Calculated properties

Compound	Symmetry	Method	Energy of formation [eV per atom]
NH4NiMoSe4	P1, #1	r2SCAN+rVV10	-0.39
La2Pd3ZnSn4	P-4m2, #115	r²SCAN	-0.80